clean AlN(10-10) surface, surface Al atom (bonded to 3 N, and to Cl of the adsorbate; level with the adsorbate-free surface's top heavy atom) beside intact adsorbed MoO2Cl2, 1.08 nm⁻² coverage by r2SCAN+rVV10 (remark: partly dissociated, with a bond stretched by over 18%; at best metastable, as a reacted form is lower) => smallest bond length d(Al–N) 1.84 Å, max. Al-N bond distance 1.96 Å, Al–Cl bond length to the adsorbate 2.18 Å